{"compound": "Si diffusion along the coincidence interface of Cu(111) with Si-terminated 3C-SiC(111)", "system": "commensurate 13:9 interface supercell, rotated 13.9°, SiC strained -1.4%/-1.4%", "method": "RPBE", "remark": "the same calculation in r2SCAN missed its lab check; an idealized interface", "activation energy for migration of the Si–vacancy pair on Cu sites along [1̄01] [eV]": 0.84, "activation energy for migration of the Si–vacancy pair on Cu sites along [12̄1] [eV]": 0.84}